Simulation summary

Formula, Symmetry, Method, Result
NaLi2AsS4, Pmn21, r2SCAN+SOC, spin splitting ΔEVB 0.00 meV; conduction-band spin splitting Δc 0.00 meV
gadolinium tungsten oxide (Gd2WO6), P2_12_12_1, r²SCAN, average Bader volume of Gd 14.5 Å3; average Bader volume of W 8.6 Å3; average Bader volume of O 13.9 Å3
Nb6IrGa, Pm-3, r²SCAN, interband imaginary permittivity ε″ at 3 eV 20; interband imaginary permittivity ε″ at 5 eV 11
SrAg6Zn6 intermetallic, Immm, r²SCAN, density of states at the Fermi level 0.32 per eV per atom
V6Fe5Ru, Immm, r²SCAN, site-projected magnetic moment of Ru 0.42 μB
thallium manganese sulfide (Tl2Mn3S6), C2/m, r²SCAN, average Bader volume of Tl 29.0 Å3; average Bader volume of Mn 9.8 Å3; average Bader volume of S 24.8 Å3
Dy3Co6Sn5 intermetallic, Immm, r²SCAN, average partial charge on dysprosium by Bader partitioning 1.53 e; average partial charge on cobalt by Bader partitioning -0.37 e; average partial charge on tin by Bader partitioning -0.47 e
K3Hg(NO2)4(NO3), Pnma, r²SCAN, CBM effective mass 32.00 m_e
cobalt fluoride (Co2F5), Cc, r2SCAN+U, average partial charge on cobalt by Bader partitioning 1.78 e; average partial charge on fluorine by Bader partitioning -0.71 e
potassium lithium hafnium selenide (K2Li2HfSe4), C2/m, r²SCAN, shear modulus G 22.0 GPa; Young's modulus 54.4 GPa; ν 0.24; mass density 4.47 g/cc; hydrostatic bulk modulus 34.1 GPa; universal anisotropy 0.57
La15In4Ga, P4/mmm, r²SCAN, average Bader volume of La 29.7 Å3; average Bader volume of In 40.6 Å3; average Bader volume of Ga 35.6 Å3
yttrium iron silicide (YFe3Si2), P6_3/mmc, r²SCAN, net spin moment 0.98 μ_B/atom